Simulation summary

With HSE06, we obtain for B on Si's site next to Mg on Si's site in α-quartz SiO2 (P3221) (charge -2, spin 1/2, about C1 symmetry, nucleus: Mg with 4 O at 1.87 to 2.00 Å, part of the defect, 2.0 Å from the atom with the most spin) a CQ(²⁵Mg) of 9.84 MHz, a ηQ of 0.40, a N↑ − N↓ in the atom's Voronoi cell of -0.001 electrons, a PAW-sphere s spin population of the atom of -0.001 electrons and a p-projected spin magnetization within the atom's PAW sphere of -0.001 electrons.
Calculations on C substituting for O in rock-salt MgO (charge +3, spin 1/2, about Cs symmetry, nucleus: Mg with 5 O at 1.96 to 2.15 Å and 1 C at 2.19 Å, 2.19 Å from the atom with the most spin, mean of 2 alike) with r²SCAN on HSE06 geometries (remark: this charge is never the stable one; the sign means little, as η is near 1) yield a CQ(²⁵Mg) of 2.30 MHz.
Calculations on Mg on Si's site in 4H-SiC (P63mc) (4H polytype, charge -1, spin 1/2, on the quasi-cubic site of Si, about Cs symmetry, nucleus: Mg with 4 C at 2.06 to 2.18 Å, part of the defect, 2.18 Å from the atom with the most spin) with DD-PBE0 on HSE06 geometries yield a CQ(²⁵Mg) of 14.5 MHz and a N↑ − N↓ in the atom's Voronoi cell of 0.047 electrons.